Computed values

We ran DFT (LDA) on SnGeSeTe (P4/mmm) and found that its volume is 25.7 Å³ per atom.
We ran DFT-PBEsol on delta-tungsten mononitride (lattice parameters set to WC values) (remark: without LO-TO splitting) and found that its highest zone-center phonon is 470 cm⁻¹.
We ran DFT-PBE on a sheet of Mo4S6TeSe (biaxial strain ε_∥ = +1.5%) and found that its computed smallest direct gap is 1.538 eV.
We ran DFT-PBEsol on La2PbHfO6 (R-3) and found that its elastic constant C13 is 44.13 GPa, its elastic constant C33 is 121.1 GPa, its elastic constant C44 is 39.38 GPa, its Poisson's ratio (Hill average) is 0.298, its longitudinal speed of sound in a polycrystal is 4.468 km/s and its transverse speed of sound in a polycrystal is 2.397 km/s.
When a sheet of Zr2Se3S3 (biaxial strain ε_∥ = -1%) is calculated with DFT (LDA) (remark: doubtful), the ionization energy is 5.19 eV.
We ran DFT-PBEsol on In3Ge (Fm-3m) (remark: doubtful: the k-mesh, or the interpolation on it, may be too coarse) and found that its density of states within about 0.2 eV of the Fermi level is 0.383 states/eV per atom and its mean Fermi velocity is 12.04 10⁵ m/s.
We ran RPBE on HfZr3N4 (P4/mmm) (-1.2% equibiaxial strain in (001)) (remark: doubtful: it includes the strain energy of another functional's geometry) and found that its energy relative to the unstrained cell is 13.56 meV/atom.
We ran SevenNet-0 (machine-learned potential) on CdTi2SnO6 (R3) (+5.4% [0001]/[11-20] shear strain) and found that its energy relative to the unstrained cell is 2.498 meV/atom and its shear stress is 1.131 GPa.